With PBEsol, we obtain for Sn8S3Se4Te (R3m) (on the lattice of Ge8S3Se4Te) (remark: doubtful: it relaxed to a cell whose proportions differ from the given one's by over 8%) a near-Fermi-level density of states (DOS, window half-width ≈ 0.4 eV) of 0.161 states/eV per atom.
With WC, we obtain for AuBaGe₃ (#107) a near-Fermi-level density of states (DOS, window half-width ≈ 0.4 eV) of 0.272 states/eV per atom.
With HISS, we obtain for Sn₆Cu₃NiCo₂ (#148) a near-Fermi-level density of states (DOS, window half-width ≈ 0.4 eV) of 0.371 states/eV per atom and a mixing energy relative to NiCuSn₂ and CoCuSn₂ in the P-3m1 structure of 0.438 meV/atom.
Calculations on TaNbMn (Ima2) with WC yield a near-Fermi-level density of states (DOS, window half-width ≈ 0.4 eV) of 1.159 states/eV per atom.
Calculations on GaAlSc₆N₂ (#225) with WC yield a near-Fermi-level density of states (DOS, window half-width ≈ 0.4 eV) of 0.446 states/eV per atom.
With optB88-vdW, we obtain for Rh5Co (P4/mmm) a near-Fermi-level density of states (DOS, window half-width ≈ 0.4 eV) of 1.413 states/eV per atom and a highest spin moment of any atom of 1.441 Bohr magnetons.
Calculations on Ga₂AlCd₃Ir₆ (#65) with PBEsol yield a near-Fermi-level density of states (DOS, window half-width ≈ 0.4 eV) of 0.455 states/eV per atom, a shear modulus (VRH average) of 78.85 GPa, an aggregate Young's modulus Y (VRH) of 210.2 GPa, a frequency of the highest optical mode at Γ in the computed cell of 336.4 1/cm, a mixing energy relative to Ir₂CdAl and Ir₂CdGa in the P4/mmm structure of 0.487 meV/atom and a Poisson's ratio (Voigt–Reuss–Hill average) of 0.333.
With WC, we obtain for B2 RuTi (Pm-3m) a near-Fermi-level density of states (DOS, window half-width ≈ 0.4 eV) of 0.290 states/eV per atom.